Computed values

Formula; Symmetry; System; Functional; Remark; Result
MgPbHg₂S₄; Cm, #8; -; GGA-PBEsol; -; formation energy -0.51 eV/atom
HfTiGe₂O₈; I4̄, #82; at 4 gigapascals; r²SCAN; without LO-TO splitting; highest zone-center phonon 822 cm-1